Compound	Space group	Theory	net magnetization [Bohr magnetons per atom]
Nb5B3C	Amm2, No. 38	DFT-r2SCAN	0.00
K2CuGaP2	Ibam	r²SCAN+rVV10	0.00
germanium difluoride	P212121, No. 19	r²SCAN+D4	0.00
La3MgBi5	P63/mcm, No. 193	r²SCAN+rVV10	0.00
Li7NbTe2	P4/nmm, No. 129	DFT-r2SCAN	0.00
ThNiIn	P-62m, No. 189	DFT-r2SCAN	0.00
B2 YAu	Pm-3m, No. 221	DFT-r2SCAN	0.00
ordered CaGa1.5Al0.5	P-6m2, No. 187	DFT-r2SCAN	0.00